DFT results

* TiCu3In2 [P4/mmm]: optB86b-vdW net spin moment 0.1 μ_B/atom